Calculated properties

(11-20)-oriented Al3B2As5 surface (space group R3m), 3.7-Å-thick slab; HSE; average nearest-neighbor distance: 2.161 Å; separation of the film's two opposite outermost atomic planes: 2.732 Å; shortest interatomic contact: 1.972 Å
Mg3HfPd4 (space group P4/mmm), (110) surface, 9.2 Å film; GGA-PBEsol; surface energy per unit area: 1.33 J/m2
Nb5Te (space group Cmmm), neutral vacant Te site (Va_Te), supercell size: 24 atoms; r²SCAN; mean outward relaxation of the nearest neighbours around the defect: -0.051 Å; max. displacement of host atoms: 0.144 Å
Hf3Si2 (space group P4/mbm), Rh at the Si position (Rh_Si), sublattice concentration 1/12; r²SCAN; average DOS within approximately ±0.4 eV of the Fermi level: 0.657 states/eV per atom
(001)-oriented HfAs surface (space group Cmcm), 17.5-Å-thick slab; r²SCAN+SOC; surface energy per unit area: 1.83 J/m2
Sr2Cu6As5 (space group I4/mmm); PET-OMat-S (machine-learned potential) (remark: without LO-TO splitting); highest phonon wavenumber at q = 0 (without LO–TO splitting): 190 cm-1
RuIr (space group I41/amd), Ni substituting for Ir, 1 in 16; GGA-PBEsol; average DOS within approximately ±0.4 eV of the Fermi level: 0.982 states/eV per atom
BaAuGe (space group P63/mmc), neutral Au-on-Ge antisite, 24-atom cell, from the pure elements; HSE (remark: doubtful: it includes the strain energy of another functional's geometry); formation energy: -0.17 eV
CoNiCu2 (space group P3m1), neutral Co vacancy, 36-atom cell; r²SCAN; average DOS within approximately ±0.4 eV of the Fermi level: 0.697 states/eV per atom; spin polarisation in the vicinity of the Fermi level: -59.33 %; net magnetic moment of the simulation cell (spin only): 21.21 μ_B; largest atomic spin magnetic moment: 2.029 μ_B
Zr2PdS4 (space group I4_1/amd), neutral antisite Zr on the Pd sublattice (Zr_Pd), supercell size: 28 atoms; rVV10 (remark: doubtful); net magnetic moment of the simulation cell (spin only): 0.346 μ_B; largest atomic spin magnetic moment: 0.029 μ_B
(001)-oriented trirutile Cr2TeO6 surface, 13.7-Å-thick slab; r²SCAN+rVV10; CBM depth below vacuum: 6.01 eV
Hf6RuGa2 (space group P-62m); SCAN; average DOS within approximately ±0.4 eV of the Fermi level: 0.931 states/eV per atom
(10-10)-oriented Rb2LiCrBr6 surface (space group P-3m1), 18.9-Å-thick slab; GGA-PBEsol; CBM depth below vacuum: 3.76 eV
HfCo3Al2 (space group P-3m1), neutral antisite Hf on the Al sublattice (Hf_Al) (next to 3 Al, 8 Co and 3 Hf), relative to the pure elements, supercell of 36 atoms; HSE (remark: doubtful: it includes the strain energy of another functional's geometry); formation energy: 0.43 eV
Zr3CrAl2C2 (space group P3m1); HISS; average DOS within approximately ±0.4 eV of the Fermi level: 0.244 states/eV per atom; spin polarisation in the vicinity of the Fermi level: -10.94 %; largest atomic spin magnetic moment: 2.624 μ_B
La5RuTe4, thin (001)-oriented layer, ca. 10 Å thick, in the ordered crystal's own setting, outermost Ru sites occupied by Fe; r²SCAN; work function Φ: 3.22 eV
TaFe2Al (space group P4/mmm), Zn at the Al position (Zn_Al), sublattice concentration 1/8; r²SCAN+rVV10; ΔE_sub: 1.45 eV
NbMoS2Se2 (space group Imm2), neutral vacant Se site (Va_Se) (next to 3 Mo), relative to the pure elements, supercell of 24 atoms; LDA (remark: doubtful: it includes the strain energy of another functional's geometry); formation energy: 3.51 eV
Ca5P8 (space group C2/m), La at the Ca position (La_Ca) (site 1 of 3), sublattice concentration 1/10; r²SCAN+rVV10; calculated largest E_g near the Fermi energy: 1.260 eV; calculated gap between the highest occupied and lowest unoccupied levels: 0.000 eV
(10-11)-oriented Ti2In2N surface (space group R-3m), 10.8-Å-thick slab; HSE; work function Φ: 3.38 eV
Zr8NO3 (space group C2/m), neutral O self-interstitial (O_i), supercell size: 36 atoms; r²SCAN; max. displacement of host atoms: 0.073 Å
Ti3PdAl2, thin (100)-oriented layer, t_film ≈ 10 Å, surface ∥ parent {110}_tet, Zn replacing the outermost Al; r²SCAN (remark: doubtful); net magnetization: 0.45 μ_B/atom
TiSnS3Se (space group Pm); PET-OMat-S+D3(BJ) (machine-learned potential); ΔE_f: -0.88 eV/atom
(110)-oriented Li2MgIn surface (space group Fm-3m), 9.4-Å-thick slab; r²SCAN+SOC; average DOS within approximately ±0.2 eV of the Fermi level: 0.425 states/eV per atom